Simulation summary

formula & symmetry & system & method & remark & result \\
\hline
Na$_3$LiB$_4$C$_4$ & P-6m2 & - & DFT-r2SCAN & - & heat of formation -0.20 eV atom⁻¹ \\
Mg$_3$In$_2$SnO$_8$ & Cm & neutral O vacancy (site 6 of 8), 28-atom cell, μ$_i$ = μ$_i$(pure element) & r²SCAN+rVV10 & - & energy of formation 4.15 eV \\
ScInAl$_2$N$_4$(010) surface & C2/m & 7.6-Å-thick slab & DFT-PBEsol & - & γ$_{surf}$ 2.48 J/m^2 \\
FeCu$_8$ & I4/mmm & - & r²SCAN+rVV10 & not the ground state & total magnetic moment per atom 0.34 μ_B/atom \\
Ni$_2$Ga$_2$Al(11-20) surface & P-3m1 & 4.0-Å-thick slab & HISS+SOC & - & work function Φ 4.74 eV \\
MnS & I-4m2 & Cr substitutional on Mn, 1/16 substitution & v2-sregTM & - & net magnetic moment of the simulation cell (spin only) 1 Bohr magnetons; largest local spin magnetic moment μ$_{spin}$ 4.153 Bohr magnetons \\
BaSrRhGe & R3m & neutral Ba vacancy, 28-atom cell, μ$_i$ = μ$_i$(pure element) & DFT-HSE06 & doubtful: it includes the strain energy of another functional's geometry & energy of formation 1.90 eV \\
MnFe$_3$PtNi$_3$ & Imm2 & Zn substitutional on Ni (site 2 of 3), x_Zn = 16.7% & MGGAC & - & electronic density of states near the Fermi level (within about 0.4 eV) 0.613 states/eV per atom; spin polarization near E$_F$ -54.48 %; net magnetic moment of the simulation cell (spin only) 28.21 Bohr magnetons; largest local spin magnetic moment μ$_{spin}$ 3.577 Bohr magnetons \\
LiAlP$_2$S$_6$ & - & Se substitutional on P in a sheet, 1/8 substitution & sX-LDA & doubtful & calculated largest gap near E$_F$ 1.326 eV \\
CdZn$_3$Se$_2$Te$_2$(11-20) surface & R3m & 10.5-Å-thick slab & r²SCAN+D4 & - & calculated electronic band gap 1.94 eV \\
V$_2$Mo$_3$(10-11) surface & R-3m & 7.2-Å-thick slab & DFT-PBEsol & - & γ$_{surf}$ 3.45 J/m^2 \\
RhPt(110) surface & I4$_1$/amd & 6.8-Å-thick slab & r²SCAN+SOC & - & electronic density of states near the Fermi level (within about 0.2 eV) 1.534 states/eV per atom \\
RhPtSi & F-43m & neutral antisite Pt on the Rh sublattice, 48-site supercell & DFT-r2SCAN & - & electronic density of states near the Fermi level (within about 0.4 eV) 0.291 states/eV per atom \\
V$_{11}$Co(001) surface & Immm & 6.1-Å-thick slab & DFT-r2SCAN & - & electronic density of states near the Fermi level (within about 0.2 eV) 1.575 states/eV per atom \\
Ta$_2$MoSi$_2$C$_5$ & P3m1 & neutral antisite Ta on the Mo sublattice, 40-site supercell & DFT-r2SCAN & - & electronic density of states near the Fermi level (within about 0.4 eV) 0.392 states/eV per atom \\
IrSbTe & P2$_1$3 & - & PET-MAD-S 1.6 (machine-learned potential) & - & V/N 22.5 Å3/atom \\